Simulation summary

[GGA-PBEsol] cubic Co2Pt (space group Fd-3m, No. 227), spins tetrahedral: mean distance to the nearest neighbour = 2.471 Å